- Ca2ZnF6 [Ccce]: r²SCAN total magnetic moment per atom 0.00 Bohr magnetons per atom